Q: What does PET-OMAD-S (machine-learned potential) give for SrCaAuCu (Amm2)?
A: The lowest ω_opt(Γ) (< 0 if imaginary) is 89.38 1/cm.

Task: estimate the r²SCAN+D3(BJ) result for Cs₂HfCl₄Br₂ (No. 12).
Answer: lowest ω_opt(Γ) (< 0 if imaginary) 39.16 1/cm, orientationally averaged electronic relative permittivity εr,∞ 3.049 and orientationally averaged refractive index in the long-wavelength limit 1.746